Calculated properties

Calculations on [Sn(H<sub>2</sub>PO<sub>4</sub>)<sub>2</sub>(OH)<sub>2</sub>(H<sub>2</sub>O)<sub>2</sub>] dissolved in water (octahedral, singlet, ligand bound by 2 phosphoryl O, protonated at phosphoryl O ×4; ligand, in any protonation state: phosphate) with B3LYP-D4/C-PCM with 12 explicit outer waters yield an avg. d(Sn–O_phosphoryl) of 2.077 Å, an average tin–hydroxide bond distance of 2.032 Å, an average Sn–OH₂ bond length of 2.157 Å, a H-bond count with outer waters (solute as donor) of 6 and a H-bond count with outer waters (solute as acceptor) of 6.